TM gives Co incorporated on the Mg sublattice (site 2 of 2) in trigonal magnesium orthosilicate (space group P-3m1, #164) (site fraction 1/12) a total magnetic moment per cell of 1 μB and a largest on-site spin moment of 0.883 μB.